DFT results

We ran HSE06 on r²SCAN geometries on an O atom (bonded to 2 In and 1 Ga at 1.81 to 2.12 Å) in low-density a-InGaZnO4 model with ρ = 5.24 g·cm⁻³ (quenched structure 8, no defects) (remark: such values missed their lab check; a learned potential made the glass) and found that its quadrupole coupling C_Q of ¹⁷O is 5.72 MHz.